At the DFT (PBEsol) level, Sc2Te (I4/mmm, #139) (remark: without LO-TO splitting) shows a highest zone-center phonon of 289 cm-1.